DFT results

rev-vdW-DF2 predicts that C2H5 adsorbed on Ir(111) precovered with 1.9 (MeCp) per nm² (1.61 nm² cell) has a d_min(C–Ir), adsorbate C to surface Ir of 2.13 angstrom, a longest intra-adsorbate C-H bond length of 1.11 angstrom and a length of the C–C bond in the adsorbed state of 1.52 angstrom.